crystal  space group  case  theory  remark  result
cubic Mg3CdTe4  P-43m  B_i defect, alloy with an ordered atomic arrangement  HSE06  a lower state may be missing; spin-orbit coupling matters here, and is left out; the host's gap may be too narrow; this method missed its lab check  transition level above valence band (+3/+1) 0.91 eV; transition level below conduction band (+3/+1) 1.84 eV; transition level above valence band (+1/0) 1.75 eV; transition level below conduction band (+1/0) 1.00 eV; transition level above valence band (0/-1) 2.17 eV; transition level below conduction band (0/-1) 0.58 eV
near-interface Ga dangling bond backed by three N, SiO2 on the polar faces of Al0.25Ga0.75N  -  0.6 Å into the Al0.25Ga0.75N from interface 1, the metal face, (0001), of Al0.25Ga0.75N against SiO2, total charge 0, reaction: among the atoms of Ga• + H2O, a step that breaks Ga-O and O-H and forms Al-O, Ga-H, Ga-O and Ga-O  r²SCAN+rVV10  one path at one site in one model; a more direct path may be much lower; may include a change elsewhere in the stack; the reactants have a lower arrangement; not checked against measurements  forward barrier 1.56 eV
amorphous Ga-Zn oxide (Ga:Zn = 5:1)  -  Ga atom (bonded to 5 O at 1.82 to 2.06 Å), defect-free, quenched sample 8  HSE06 on r²SCAN geometries  such values missed their lab check; a learned potential made the glass  quadrupole coupling C_Q of ⁷¹Ga 15.1 MHz
cubic CaF2  Fm-3m  Al_Ca–V_Ca center, lowest-energy state along the hop path  HSE06  a rival form or path lies close; not checked against measurements  relaxation volume (charge -1, Fermi level at the valence band top) 11.1 Å³; relaxation volume (charge -1, Fermi level at the conduction band bottom) -1.1 Å³
gas-phase reaction AlH2(SiH3) → AlH + SiH4  -  -  transition-state theory on ωB97M(2)//PBE0-D3(BJ)  not checked against measurements  log10 of the high-pressure rate constant in s⁻¹ (400 °C) -1.8
InGaZnO4  P2/m  W on Ga's site, Ga and Zn ordered in rows, charge +1, spin 1, about Cs symmetry, nucleus: In with 6 O at 2.15 to 2.26 Å, 3.7 Å from the atom with the most spin  DD-PBE0 on HSE06 geometries  the isotropic part lacks core polarization  isotropic ¹¹⁵In hyperfine coupling a 36.7 MHz; axial ¹¹⁵In hyperfine coupling b (A∥ = a + 2b) 1.28 MHz
pristine (100) face of TiN  -  ordered monolayer of the amine C10H6F17N (R-NH2 → RNH2*, R = 1H,1H,2H,2H-perfluorodecyl), molecules packed at 3.74 per nm², 2 to a cell  rev-vdW-DF2  -  number of gauche bonds in the tails 1 per cell; mean number of bonds to the surface 1 per molecule; mean bond length from the molecule's N to the surface's Ti 2.31 Å
monoclinic HfO2  P21/c  Nb on Hf's site next to Si on Hf's site, charge 0, spin 1/2, about C1 symmetry, nucleus: Hf with 7 O at 2.06 to 2.24 Å, 3.42 Å from the atom with the most spin  r²SCAN on HSE06 geometries  hardly checked against measurements for such a metal; the isotropic part lacks core polarization  isotropic ¹⁷⁷Hf hyperfine coupling a 20.0 MHz; axial ¹⁷⁷Hf hyperfine coupling b (A∥ = a + 2b) -0.43 MHz
MgAl2O4 spinel  -  Ni_Mg defect  DD-RSH-CAM  this charge state isn't settled  distance from the Ni atom to its nearest neighbour, O (charge +4) 1.81 Å; displacement of the Ni atom from the lattice site (charge +4) 0.20 Å; distance from the Ni atom to its nearest neighbour, O (charge +1) 1.85 Å; displacement of the Ni atom from the lattice site (charge +1) 0.00 Å; distance from the Ni atom to its nearest neighbour, O (charge 0) 1.96 Å; displacement of the Ni atom from the lattice site (charge 0) 0.02 Å
monoclinic ZrO2  P2_1/c  Ta_Zr–V_O center, q = -1, 4-fold coordinated O site, host O–Zr bond lengths 2.15–2.27 Å  r2SCAN  the vacancy's electrons may be shared out unevenly  Bader charge of Zr (one atom 2.7 Å from the defect's centre) 2.42 e; Bader charge of O (one atom 2.8 Å from the defect's centre) -1.34 e; Bader charge of O (one atom 3.1 Å from the defect's centre) -1.28 e; Bader charge of O (mean over 2 atoms 3.2 Å from the defect's centre, the lower in value of 2 sorts there) -1.38 e; Bader charge of O (one atom 3.2 Å from the defect's centre, the higher in value of 2 sorts there) -1.31 e; Bader charge of O (one atom 3.4 Å from the defect's centre) -1.31 e
amorphous oxide with a metal composition of In:Ga:Zn = 1:3:2  -  Zn atom (bonded to 4 O; 3.89 Å from the defect) at interstitial H (charge -1; as H on metal; nearest metals Zn at 1.6 Å, Ga at 1.9 Å, Ga at 2.7 Å, Zn at 2.7 Å and Zn at 3.6 Å)  LAK on r²SCAN geometries  such values missed their lab check; a learned potential made the glass; usually not the lowest form at this charge  quadrupole coupling C_Q of ⁶⁷Zn -22.3 MHz
interstitial hydrogen near the interface between amorphous Al2O3 and monolayer MoS2  -  host a-Al2O3, depth from interface 1: 6.5 Å, bonded neighbors: 1 O at q = +1, 2 Al at q = -1  HSE06+D3(BJ)  one site in one model; its depth differs with its charge  net spin moment (charge state -1) 0.00 μB; length of the H atom's shortest bond, to Al (charge state -1) 1.654 Å; intrinsic atomic orbital (IAO) charge of the H atom (charge state -1) -0.26 e
a-GaZnO (Ga:Zn = 1:1)  -  Ga atom (bonded to 4 O; 3.75 Å from the defect) at an O vacancy holding one H (charge -1; as H on metal; the missing O was bonded to 2 Ga and 1 Zn; nearest metals Ga at 1.8 Å, Ga at 1.8 Å, Zn at 2.4 Å, Zn at 3.0 Å and Zn at 3.3 Å)  r2SCAN  such values missed their lab check; a learned potential made the glass; metals trap two of the electrons; the sign means little, as η is near 1  quadrupole coupling C_Q of ⁷¹Ga -14.6 MHz; field-gradient asymmetry η 0.94
cubic TaN  Fm-3m  unsupported 3.08-nm-thick nanosheet with (100) faces, made, thickness of 14 atomic planes  PBEsol on rescaled r²SCAN geometries  partly reconstructed from the ideal cut  density of states at the Fermi level 0.401 states/(eV atom)
amorphous SiO2 with 4.1 OH per nm²  -  etch step (*O)3SiF + ClF3(g) → (*O)2SiF2 + *OClF2 (ClF3 breaking the Si-O back bond), at the Si that starts bonded to F at 1.59, O at 1.60, O at 1.61 and O at 1.63 Å, whose 1.63 Å bond breaks, 1.45 nm² cell  r²SCAN+rVV10  not checked against measurements; one patch of a glass that a learned potential made; one site of one small amorphous model; the reference surface relaxed to a lower form; the surface is metastable, as it has a lower form  reaction energy (from the separated reactants to the product, at the best site found) -2.26 eV
hexagonal wurtzite Al0.67Sc0.33N(0001) slab between the Ti-terminated (111) surfaces of two TiN electrodes shorted together  -  8 cation planes thick, ordered alloy with zigzag chains of the rarer cation, rock-salt TiN strained to fit the film, single domain, with In in place of all the outermost cations at its top interface, polarized toward the top interface, at the interface that the polarization points away from  r²SCAN+rVV10  not checked against measurements; the electrode is strained by up to 5.6%; an interface reacted  areal density of contacts from the film's Sc to the electrode's Ti 14.5 per nm²; shortest length of contacts from the film's Sc to the electrode's Ti 2.68 Å; mean length of contacts from the film's Sc to the electrode's Ti 3.17 Å
polar orthorhombic (Pca21) HfO2 with Y on 6.25% of the cation sites and Nb on 6.25% of the cation sites  -  -2% biaxial strain relative to the polar phase's (001) plane, lowest-energy orientation for this phase, one Hf28Y2Nb2O64 SQS cell  PBEsol  not checked against measurements  shortest edge of the pseudocubic cell 4.929 Å; middle edge of the pseudocubic cell 5.131 Å; longest edge of the pseudocubic cell 5.254 Å
hydrogen-terminated diamond (111) surface with one H on each surface C  -  band of the antisymmetric C-H stretch of CH3 bonded to N (the lower in wavenumber of 2 such; 6 modes per cell) at the reacting site after the step C-H* + Hf(NMe2)4 → C-Hf(NMe2)3* + HNMe2, slab model with a cell area of 0.9 nm²  PBEsol  not checked against measurements; the product may have lower forms; rough, from few k-points  infrared intensity (per cell, summed over both in-plane directions) 85 km/mol
reaction cyclo[C(CH3)(SiCl3)CHCHCHCH]* → cyclo[C(CH3)(SiCl2)CHCHCHCH]* + Cl* on Si-terminated HfSi(210) (axes b < c < a)  -  -  r²SCAN+rVV10//rev-vdW-DF2  the same calculation in rev-vdW-DF2 missed its lab check  activation barrier from the adsorbed reactant 0.98 eV; energy of the transition state relative to the gas-phase reactant -0.29 eV
cubic ZnS  F-43m  phosphorus on the sulfur site at the undissociated screw dislocation, Burgers vector 1/2⟨110⟩, line along ⟨110⟩, core structure: shuffle set, in the middle of a six-membered ring, one defect per 15.2 Å of line  r2SCAN  this method missed its lab check in Si  binding energy to the dislocation (positive if they attract, Fermi level 0.12 eV above the valence band) 1.22 eV; binding energy to the dislocation (positive if they attract, Fermi level 2.52 eV above the valence band) 0.15 eV
SiO2 on Si0.5Ge0.5(001) strained to Si  -  O atom (bonded to 2 Si at 1.62 Å with an angle of 148°; 2.4 Å from the defect's centre; 5.5 Å into the amorphous SiO2 from the other interface) at an O vacancy (charge 0; 4.5 Å into the amorphous SiO2 from the interface) in a stack  PBEsol ΔSCF on HSE06 geometries  atoms' shifts narrowly missed their lab check; one small model of the interface; the alloy is an ordered stand-in  core-level O 1s binding-energy shift (relative to the same atom without the defect) -0.11 eV; initial-state part of the O 1s shift (relative to the same atom without the defect) 0.14 eV; final-state (screening) part of the O 1s shift (relative to the same atom without the defect) -0.25 eV
Si dangling bond with N_3 back-bonding and an added F, near the Si3N4/Al0.25Ga0.75N interface on the polar faces  -  5.1 Å from the N-face Al0.25Ga0.75N (000-1) interface (interface 2) into the amorphous Si3N4  HISS  one site in one model; the site was built around H, so may be tight; a lower structure may be missing; not checked against measurements  passivation reaction energy (negative if exothermic) exchanging atoms with F2 molecules (Fermi level at mid-gap of Al0.25Ga0.75N) -6.03 eV; passivation reaction energy (negative if exothermic) from HF, releasing 1/2 H2 (Fermi level at mid-gap of Al0.25Ga0.75N) -2.99 eV
Si diffusion along the coincidence interface of Ru(0001) with Si-terminated 3C-SiC(111)  -  coincidence-site match of 4:3 surface cells, θ = 30°, SiC strain 1.4%, 1.4%  RPBE  the same calculation in r2SCAN missed its lab check; an idealized interface  energy of the substitutional Si above the most stable state of Si there 0.00 eV; energy of the pair of substitutional Si and a vacancy on Ru sites above the most stable state of Si there 1.73 eV; energy of the Si interstitial or interstitialcy above the most stable state of Si there 2.16 eV
GaAl3P4  P-43m  interstitial Co, an ordered alloy  HSE06  a lower state may be missing; this method missed its lab check  highest stable charge 1 e; lowest stable charge 0.00 e